Simulation summary

At the PBEsol+SOC level, C11b PdTi$_{2}$ (uniaxially strained by -0.75% along [100]) shows a near-Fermi-level density of states (DOS, window half-width ≈ 0.2 eV) of 0.655 states/eV per atom and an average band velocity magnitude at E$_{F}$ of 3.959 10⁵ m/s. According to GGA-PBEsol, D022 Ni$_{3}$Ta (I4/mmm) ((100) in-plane biaxial strain of -1.2%) has a near-Fermi-level density of states (DOS, window half-width ≈ 0.2 eV) of 0.377 states/eV per atom, an average band velocity magnitude at E$_{F}$ of 4.383 10⁵ m/s, a strain-induced change in total energy of 3.378 meV per atom and a ⟨σ$_{∥}$⟩ (tension positive) of -3.851 GPa. At the DFT-LDA level, AuSrSb (P-6m2) shows a near-Fermi-level density of states (DOS, window half-width ≈ 0.2 eV) of 0.196 states/eV per atom. According to GGA-PBEsol, MoCu (P4/mmm) (on the lattice of MoIr) has a near-Fermi-level density of states (DOS, window half-width ≈ 0.2 eV) of 0.883 states/eV per atom and an average band velocity magnitude at E$_{F}$ of 4.621 10⁵ m/s. According to vdW-DF-cx, AgLaSrGe (F-43m) (remark: doubtful) has a near-Fermi-level density of states (DOS, window half-width ≈ 0.2 eV) of 0.455 states/eV per atom and an average band velocity magnitude at E$_{F}$ of 3.362 10⁵ m/s. At the r2SCAN meta-GGA level, BAl$_{3}$P$_{3}$Sb (P3m1) shows a near-Fermi-level density of states (DOS, window half-width ≈ 0.2 eV) of 0.132 states/eV per atom. According to r2SCAN meta-GGA, PtRh$_{2}$Hf$_{3}$ (P4/mmm) (remark: doubtful) has a near-Fermi-level density of states (DOS, window half-width ≈ 0.2 eV) of 0.846 states/eV per atom. According to PBEsol+U, Pd$_{3}$Sr$_{2}$O$_{5}$ (Cmmm) has a near-Fermi-level density of states (DOS, window half-width ≈ 0.2 eV) of 0.686 states/eV per atom.